DFT results

revPBE+D3(BJ) run on CuGaPCl(11-20) (R3m, no. 160), t_film = 3.9 Å finished: ionization potential (IP) = 5.27 eV
PBE run on GeSiO4(010) (Cmmm, no. 65), t_film = 9.2 Å finished: ionization potential (IP) = 7.50 eV
r2SCAN run on In4GaAs5 (Imm2), (100) surface, 8.6 Å film finished: ionization potential (IP) = 5.16 eV
PBE+D3 run on InGa2Al2Sb5(11-20) (R3m, no. 160), t_film = 4.5 Å finished: ionization potential (IP) = 4.81 eV